Calculated properties

r²SCAN+rVV10 run on α-cristobalite SiO2(101) terminated by 4.9 non-geminal single silanol groups per nm², reaction O-Ge(OEt)3* + Sb(SiMe3)3 → O-Ge(OEt)2(Sb(SiMe3)2)* + SiMe3(OEt) (ligand swap with a co-reactant; following O-H* + Ge(OEt)4 → O-Ge(OEt)3* + EtOH; the grafted Ge is bonded to one O of the surface), 1.63 nm² cell finished: bond distance of the new Ge-Sb bond in the product state = 2.59 angstrom
HSE06 run on rhombohedral Sb2Te3 in R-3m, Ni on Sb's site (remark: a further charge may be stable; this method missed its lab check) finished: maximum stable charge state, q_max = 0.00 e